First-principles data

| Crystal | Space group | Case | Method | Remark | Result |
|---|---|---|---|---|---|
| Sc3Ir2In3 | No. 189 | - | vdW-DF-cx | - | N(E) within ~0.2 eV of EF 0.613 states/eV per atom |
| Hf5Ru3 | P4/mmm | - | HSE | - | N(E) within ~0.2 eV of EF 0.486 states/eV per atom |
| beta-Sn | I41/amd | - | r²SCAN | - | N(E) within ~0.2 eV of EF 0.444 states/eV per atom; avg. Fermi velocity vF 13.21 10⁵ m/s; orientationally averaged unscreened plasma frequency 8.986 eV; bare in-plane plasma frequency ωp,ab 9.226 eV; free-carrier plasma energy in the c direction 8.487 eV; ρ × λ (directional average) 8.853 10⁻¹⁶ Ω m² |
| ZrZn5Ga | P4/mmm | - | r²SCAN+SOC | - | N(E) within ~0.2 eV of EF 0.506 states/eV per atom |
| PtAu3 | C2/m | +2.4% biaxial strain in the (001) plane, other dimensions held | HISS+SOC | doubtful: the average over energy may be far from the value at the Fermi level itself, and can even change the other way | N(E) within ~0.2 eV of EF 0.289 states/eV per atom |
| BaMgCu2P2 | No. 164 | (11-20) biaxial strain, ε = -0.5% | r²SCAN+SOC | - | N(E) within ~0.2 eV of EF 0.078 states/eV per atom |
| Y2Ir6B | No. 225 | - | vdW-DF2 | - | N(E) within ~0.2 eV of EF 0.527 states/eV per atom |
| Ga2AlPBi2 | No. 119 | - | r²SCAN | - | N(E) within ~0.2 eV of EF 0.018 states/eV per atom |
| SnHgSeTe | Pmc21 | - | LDA (VWN) | - | N(E) within ~0.2 eV of EF 0.325 states/eV per atom |
| HfMoS3Te | No. 156 | - | mBEEF | - | N(E) within ~0.2 eV of EF 0.538 states/eV per atom |
| Pb2CuO2F2 | I4/mmm | - | HSE | - | N(E) within ~0.2 eV of EF 0.093 states/eV per atom |
| Ti4RhAu | No. 123 | - | GGA-PBEsol | - | N(E) within ~0.2 eV of EF 0.570 states/eV per atom; isotropic shear modulus μ (Hill approximation) 67.66 GPa; VRH-averaged elastic modulus E 177.9 GPa; C11 256.6 GPa; C12 104.0 GPa; C13 135.7 GPa |
| TiSnTaS6 | No. 156 | - | LDA (VWN) | - | N(E) within ~0.2 eV of EF 0.301 states/eV per atom |
| ScRhPt2 | No. 123 | using the ScRhAu2 cell parameters | TM | - | N(E) within ~0.2 eV of EF 0.928 states/eV per atom; avg. Fermi velocity vF 3.906 10⁵ m/s |
| MoMn2Al | No. 225 | (001) in-plane biaxial strain of -4.5%, no out-of-plane cell relaxation | GGA-PBEsol | - | N(E) within ~0.2 eV of EF 0.834 states/eV per atom; avg. Fermi velocity vF 2.547 10⁵ m/s; spin polarisation near the Fermi level -43.90 %; largest local magnetic moment (spin contribution) 0.531 Bohr magnetons; elastic strain energy 96.11 meV atom⁻¹; average of the two in-plane principal stresses (tension taken as positive) -30.60 GPa |
| Cu2GeS2Se | No. 44 | - | r²SCAN | - | N(E) within ~0.2 eV of EF 0.039 states/eV per atom |